Calculated properties

r2SCAN run on CaPdZn₂Si in Imm2, No. 44 finished: volume-normalised absorption cross-section of a small spherical particle in water over 400–700 nm = 28 μm²/μm³, volume-normalised absorption cross-section of a small spherical particle in water over 700–1350 nm = 5.4 μm²/μm³
r2SCAN run on La₂SnO₂ in I4/mmm, No. 139 finished: volume-normalised absorption cross-section of a small spherical particle in water over 400–700 nm = 6.2 μm²/μm³, volume-normalised absorption cross-section of a small spherical particle in water over 700–1350 nm = 27 μm²/μm³
r2SCAN run on Sr2NiPdGa4 in Amm2 finished: volume-normalised absorption cross-section of a small spherical particle in water over 400–700 nm = 24 μm²/μm³, volume-normalised absorption cross-section of a small spherical particle in water over 700–1350 nm = 5.6 μm²/μm³
r2SCAN run on Ta4PtC2 in Cmcm finished: volume-normalised absorption cross-section of a small spherical particle in water over 400–700 nm = 15 μm²/μm³, volume-normalised absorption cross-section of a small spherical particle in water over 700–1350 nm = 4.1 μm²/μm³
r2SCAN run on ZnGa2Al in P4/mmm finished: volume-normalised absorption cross-section of a small spherical particle in water over 400–700 nm = 2.2 μm²/μm³, volume-normalised absorption cross-section of a small spherical particle in water over 700–1350 nm = 0.84 μm²/μm³
r2SCAN run on LaZn₂Ga₅ in Immm, No. 71 finished: volume-normalised absorption cross-section of a small spherical particle in water over 400–700 nm = 9.1 μm²/μm³, volume-normalised absorption cross-section of a small spherical particle in water over 700–1350 nm = 2.2 μm²/μm³
r2SCAN run on La6Mg5Ga in Cmmm finished: volume-normalised absorption cross-section of a small spherical particle in water over 400–700 nm = 18 μm²/μm³, volume-normalised absorption cross-section of a small spherical particle in water over 700–1350 nm = 4.6 μm²/μm³
r2SCAN run on B2 LaAg finished: volume-normalised absorption cross-section of a small spherical particle in water over 400–700 nm = 27 μm²/μm³, volume-normalised absorption cross-section of a small spherical particle in water over 700–1350 nm = 7.7 μm²/μm³
r2SCAN run on MgGa2Al in P4/mmm finished: volume-normalised absorption cross-section of a small spherical particle in water over 400–700 nm = 4.0 μm²/μm³, volume-normalised absorption cross-section of a small spherical particle in water over 700–1350 nm = 1.3 μm²/μm³
r2SCAN run on Mg₄Ir₇Si₆ in Im3̄m, No. 229 finished: volume-normalised absorption cross-section of a small spherical particle in water over 400–700 nm = 10 μm²/μm³, volume-normalised absorption cross-section of a small spherical particle in water over 700–1350 nm = 6.6 μm²/μm³
r2SCAN run on LaZrPd₂ in P4/mmm, No. 123 finished: volume-normalised absorption cross-section of a small spherical particle in water over 400–700 nm = 20 μm²/μm³, volume-normalised absorption cross-section of a small spherical particle in water over 700–1350 nm = 7.3 μm²/μm³
r2SCAN+rVV10 run on CuAuGa₂Te₄ in I4̄2m, No. 121 finished: volume-normalised absorption cross-section of a small spherical particle in water over 400–700 nm = 6.9 μm²/μm³, volume-normalised absorption cross-section of a small spherical particle in water over 700–1350 nm = 3.6 μm²/μm³
r2SCAN run on Ca3YB24 in Cmmm finished: volume-normalised absorption cross-section of a small spherical particle in water over 400–700 nm = 3.1 μm²/μm³, volume-normalised absorption cross-section of a small spherical particle in water over 700–1350 nm = 13 μm²/μm³
r2SCAN run on shandite-type Ni₃Sn₂S₂ in R3̄m, No. 166 finished: volume-normalised absorption cross-section of a small spherical particle in water over 400–700 nm = 16 μm²/μm³, volume-normalised absorption cross-section of a small spherical particle in water over 700–1350 nm = 5.9 μm²/μm³
r2SCAN run on CaMgAuIn in C2/m, No. 12 finished: volume-normalised absorption cross-section of a small spherical particle in water over 400–700 nm = 16 μm²/μm³, volume-normalised absorption cross-section of a small spherical particle in water over 700–1350 nm = 5.4 μm²/μm³
r2SCAN run on La₃Ag₂Ga in P4/mmm, No. 123 finished: volume-normalised absorption cross-section of a small spherical particle in water over 400–700 nm = 22 μm²/μm³, volume-normalised absorption cross-section of a small spherical particle in water over 700–1350 nm = 5.1 μm²/μm³
r2SCAN run on Ni₅Si₃ in I4cm, No. 108 finished: volume-normalised absorption cross-section of a small spherical particle in water over 400–700 nm = 18 μm²/μm³, volume-normalised absorption cross-section of a small spherical particle in water over 700–1350 nm = 4.7 μm²/μm³
r2SCAN run on Sc₆As₂P₃Te in C2/m, No. 12 finished: volume-normalised absorption cross-section of a small spherical particle in water over 400–700 nm = 12 μm²/μm³, volume-normalised absorption cross-section of a small spherical particle in water over 700–1350 nm = 4.6 μm²/μm³
r2SCAN run on YRuIn4 in Pmma finished: volume-normalised absorption cross-section of a small spherical particle in water over 400–700 nm = 13 μm²/μm³, volume-normalised absorption cross-section of a small spherical particle in water over 700–1350 nm = 3.6 μm²/μm³
r2SCAN run on La4RhIn12 in Im-3m finished: volume-normalised absorption cross-section of a small spherical particle in water over 400–700 nm = 16 μm²/μm³, volume-normalised absorption cross-section of a small spherical particle in water over 700–1350 nm = 4.1 μm²/μm³
r2SCAN run on fcc La in Fm-3m finished: volume-normalised absorption cross-section of a small spherical particle in water over 400–700 nm = 13 μm²/μm³, volume-normalised absorption cross-section of a small spherical particle in water over 700–1350 nm = 2.8 μm²/μm³
r2SCAN run on Pd₆AgZn₅ in Immm, No. 71 finished: volume-normalised absorption cross-section of a small spherical particle in water over 400–700 nm = 23 μm²/μm³, volume-normalised absorption cross-section of a small spherical particle in water over 700–1350 nm = 5.2 μm²/μm³
r2SCAN run on La₂MgPd₂ in P4/mbm, No. 127 finished: volume-normalised absorption cross-section of a small spherical particle in water over 400–700 nm = 22 μm²/μm³, volume-normalised absorption cross-section of a small spherical particle in water over 700–1350 nm = 5.4 μm²/μm³
r2SCAN run on Rh₄Zn₃Al in P4/mmm, No. 123 finished: volume-normalised absorption cross-section of a small spherical particle in water over 400–700 nm = 19 μm²/μm³, volume-normalised absorption cross-section of a small spherical particle in water over 700–1350 nm = 7.7 μm²/μm³